First-principles data

amorphous ternary oxide containing gallium and zinc in a mole ratio of 1 to 2, O atom (bonded to 1 Ga and 3 Zn at 1.88 to 2.05 Å), melt-quench model no. 4, without defects by r2SCAN with semicore states (remark: such values missed their lab check; a learned potential made the glass) -> NQCC C_Q for ¹⁷O 1.80 MHz
amorphous ternary oxide containing indium and zinc in a mole ratio of 5 to 1, O atom (bonded to 3 In; to 4 In without the defect; 3.87 Å from the defect) at interstitial H (charge +1; as a hydroxyl; nearest metals Zn at 2.4 Å, In at 2.7 Å, In at 2.8 Å, In at 3.0 Å and In at 3.5 Å) by DFT-r2SCAN (remark: such values missed their lab check; a learned potential made the glass) -> NQCC C_Q for ¹⁷O 2.24 MHz, asymmetry parameter of the nuclear quadrupole interaction 0.49